Computed values

OFR2 run on trigonal GaPtLaO6 (P312) finished: volume per atom = 13.2 Å^3/atom